Simulation summary

Q: What does DFT-r2SCAN give for CaAu2Al2 (P4/nmm)?
A: The compression modulus is 90 GPa.

Q: What does DFT-r2SCAN give for Ti3Fe2Ga (P4/mmm)?
A: The compression modulus is 128 GPa.

Task: estimate the DFT-r2SCAN result for Zr3Cr2Ga6 (Pmmn).
Answer: compression modulus 107 GPa

Q: What does r²SCAN+U give for Al2VO(BO3)2 (R32)?
A: The compression modulus is 119 GPa.

Task: estimate the DFT-r2SCAN result for MgCoRh2 (P4/mmm).
Answer: compression modulus 159 GPa

Q: What does r²SCAN+rVV10 give for Ca3InAs3 (Pnma)?
A: The compression modulus is 50 GPa.

Task: estimate the DFT-r2SCAN result for Li2MgIr (P-43m).
Answer: compression modulus 66 GPa

Task: estimate the r²SCAN+rVV10 result for La6SiAs2S3 (C2/m).
Answer: compression modulus 75 GPa

Q: What does DFT-r2SCAN give for Li5AuO4 (C2/m)?
A: The compression modulus is 86 GPa.

Task: estimate the r²SCAN+rVV10 result for Ba2OBr2 (Ibam).
Answer: compression modulus 32 GPa

Q: What does DFT-r2SCAN give for Ti2Pd2Au (Cmcm)?
A: The compression modulus is 167 GPa.

Task: estimate the DFT-r2SCAN result for AlRuIrO6 (P-31c).
Answer: compression modulus 252 GPa

Task: estimate the DFT-r2SCAN result for Zr4IrCu (Cmmm).
Answer: compression modulus 137 GPa

Task: estimate the DFT-r2SCAN result for Na2Dy2B2TeO10 (P21/c).
Answer: compression modulus 110 GPa

Task: estimate the DFT-r2SCAN result for Zn2InGaO5 (Cm).
Answer: compression modulus 161 GPa

Q: What does DFT-r2SCAN give for ScRhIn4Ga (P4/mmm)?
A: The compression modulus is 85 GPa.

Task: estimate the DFT-r2SCAN result for Ca3CuAl3Ge2 (P-62m).
Answer: compression modulus 65 GPa

Task: estimate the DFT-r2SCAN result for La3CoIn3Ge2 (P-62m).
Answer: compression modulus 69 GPa

Q: What does DFT-r2SCAN give for Y2Sc2Ge2C (I4/mmm)?
A: The compression modulus is 92 GPa.

Task: estimate the r²SCAN+rVV10 result for MgMn3Te4 (P-4m2).
Answer: compression modulus 41 GPa

Q: What does r²SCAN+rVV10 give for BaPdAgSb2 (P4/nmm)?
A: The compression modulus is 71 GPa.

Q: What does DFT-r2SCAN give for V3Cr3B8 (Pmm2)?
A: The compression modulus is 275 GPa.

Q: What does DFT-r2SCAN give for TlB3O5 (C2/c)?
A: The compression modulus is 69 GPa.

Task: estimate the r²SCAN+U result for KLi3Fe(C2O4)3 (C2/c).
Answer: compression modulus 38 GPa